According to HSE, GeSc₂STe₃ in #160 (+0.5% biaxial strain in the (0001) plane) has a density of states within about 0.2 eV of the Fermi energy of 0.208 states/eV per atom.

At the r2SCAN+D4 level, distrontium cuprate (Sr₂CuO₃) in #71 (-1% biaxial strain in the (010) plane) shows a density of states within about 0.2 eV of the Fermi energy of 0.112 states/eV per atom.

According to PBEsol+SOC, NiPd₄ in #139 has a density of states within about 0.2 eV of the Fermi energy of 1.632 states/eV per atom, a maximum spin magnetic moment on a single atom of 0.875 Bohr magnetons and a maximum magnitude of the site-projected orbital moment of 0.095 Bohr magnetons.

According to GGA-PBEsol, InAu₂Cu in #123 has a density of states within about 0.2 eV of the Fermi energy of 0.286 states/eV per atom, a ⟨v_F⟩ of 11.55 10⁵ m/s, a shear modulus (VRH average) of 25.48 GPa, an E_VRH of 71.98 GPa, an elastic constant C11 of 171.2 GPa and an elastic constant C12 of 100.8 GPa.

According to BLYP, Ni₂HfSi₂ in #139 has a density of states within about 0.2 eV of the Fermi energy of 0.528 states/eV per atom.

At the HSE level, InV₄SiC₂ in #187 shows a density of states within about 0.2 eV of the Fermi energy of 0.372 states/eV per atom.

According to r²SCAN, Y₂MgN in #194 has a density of states within about 0.2 eV of the Fermi energy of 1.037 states/eV per atom.

At the GGA-PBEsol level, PdTe₅ in #10 (+3.6% shear strain between [100] and [010]) shows a density of states within about 0.2 eV of the Fermi energy of 0.429 states/eV per atom, a strain energy per atom of 4.257 meV/atom and a shear stress of 1.296 GPa.

At the GGA-PBEsol level, AlNi₂Mg in #225 shows a density of states within about 0.2 eV of the Fermi energy of 0.580 states/eV per atom, a ⟨v_F⟩ of 5.662 10⁵ m/s, a direction-averaged ω_p of 6.924 eV and a ⟨ρλ⟩ (orientational average) of 6.961 10⁻¹⁶ Ω m².

According to rVV10, CoTeI in #59 has a density of states within about 0.2 eV of the Fermi energy of 0.530 states/eV per atom.

At the LDA level, InPd₃Mg₄ in #123 shows a density of states within about 0.2 eV of the Fermi energy of 0.360 states/eV per atom.

According to r²SCAN, B₄AlSb₃As₂ in #44 (+2.25% uniaxial strain along [001]) has a density of states within about 0.2 eV of the Fermi energy of 0.063 states/eV per atom, a strain energy per atom of 4.157 meV/atom and an applied uniaxial stress (σ > 0 for tension) of 3.293 GPa.

At the rVV10 level, Hf3S2Se2Te2 in P3m1 (-1.5% biaxial strain in the (0001) plane) shows a density of states within about 0.2 eV of the Fermi energy of 0.248 states/eV per atom, a strain energy per atom of 4.234 meV/atom and a mean in-plane stress (negative in compression) of -1.638 GPa.

At the HISS level, Sn₂GaCd in #123 (on the lattice of InGaSn2) (remark: doubtful) shows a density of states within about 0.2 eV of the Fermi energy of 0.412 states/eV per atom and a ⟨v_F⟩ of 11.07 10⁵ m/s.

At the GGA-PBEsol level, GaV in #63 (+1.5% biaxial strain in the (001) plane, other dimensions held) shows a density of states within about 0.2 eV of the Fermi energy of 0.617 states/eV per atom, a ⟨v_F⟩ of 2.598 10⁵ m/s, a strain energy per atom of 6.685 meV/atom and a mean in-plane stress (negative in compression) of 4.895 GPa.

At the LDA level, Sn₂Te₃ in #164 shows a density of states within about 0.2 eV of the Fermi energy of 0.469 states/eV per atom.

According to r²SCAN, NiV₃Ti₂ in #166 has a density of states within about 0.2 eV of the Fermi energy of 0.882 states/eV per atom.

According to WC, SnInZn₂Pd₄ in #123 has a density of states within about 0.2 eV of the Fermi energy of 0.361 states/eV per atom.

At the LDA level, NiMoTi₂ in #225 (on the lattice of Ti2MoAl) shows a density of states within about 0.2 eV of the Fermi energy of 0.575 states/eV per atom, a ⟨v_F⟩ of 3.215 10⁵ m/s and a maximum spin magnetic moment on a single atom of 0.000 Bohr magnetons.

At the r²SCAN level, CuMo₇ in #123 (on the lattice of Mo7Ag) shows a density of states within about 0.2 eV of the Fermi energy of 0.873 states/eV per atom.

At the HSE level, Ti3Ru2Cu in P4/mmm shows a density of states within about 0.2 eV of the Fermi energy of 0.506 states/eV per atom.

According to mBEEF, Hf₄ON in #65 has a density of states within about 0.2 eV of the Fermi energy of 0.386 states/eV per atom.

According to optB88-vdW, Pb₃Sn₃Si₂ in #156 has a density of states within about 0.2 eV of the Fermi energy of 0.252 states/eV per atom.

According to TM, Ga₃MgBa in #119 (remark: doubtful: the cell isn't fully relaxed) has a density of states within about 0.2 eV of the Fermi energy of 0.350 states/eV per atom.